Calculated properties

* hydroxylated α-Al₂O₃(0001) termination with 15.3 μ-OH/nm², surface Al atom (bonded to 5 O; 1.3 Å below the adsorbate-free surface's top heavy atom) beside intact adsorbed SnBr4, 0.73 nm⁻² coverage: HSE06 ΔSCF on r²SCAN+rVV10 geometries (remark: its lab check passed, but had no case like this; its calibration, in a metal, may not carry over; a bond of the surface opens) Al 2p3/2 XPS peak position on a binding-energy scale zeroed at the adsorbate-free surface's vacuum level and calibrated with one measured line 77.93 eV